Q: What does HSE06 with a spin-orbit shift give for monolayer SnS stacked on monolayer BiTeI (remark: unreliable, as it has next to no gap)?
A: The computed band gap of BiTeI is 0.974 eV and the computed band gap of SnS is 2.126 eV.